First-principles data

crystal, case, theory, remark, ¹¹⁵In NQCC (C_Q) [MHz]
amorphous InGaZnO4 generated with a cooling rate of 270 K/ps, "In atom (bonded to 6 O at 2.06 to 2.56 Å), pristine, quenched model 3", r²SCAN with semicore states, "such values missed their lab check, which had only other elements; a learned potential made the glass", 45